DFT results

amorphous-phase TeO2, reaction Te-O + H2O → Te-OH + H-O of one molecule with one Te-O bond, one site picked for a low-lying product, d(Te–O) = 1.88 Å, ∠Te–O–Te = 129°, attacked Te bound to 3 O, leaving O to 2 Te by r2SCAN+rVV10 (remark: this method missed its lab check on reaction energies; a learned potential made the glass; the molecule splits at another bond first; the attacked bond doesn't fully break) → ΔrE relative to the infinitely separated molecule and glass, negative if exoergic -0.68 eV